Compound	Space group	Case	Method	Be magnetic moment at the saddle point [Bohr magnetons]	Transition-state relaxation volume [Å^3]	d_min(Be-Ni) at the TS [Å]	d_min(Be-Al) at the TS [Å]
cubic nickel monoaluminide	No. 221	Be diffusion by exchange with a vacancy, on the Ni sublattice, in a pair with one Ni vacancy	r²SCAN	0	3.2	1.98	2.41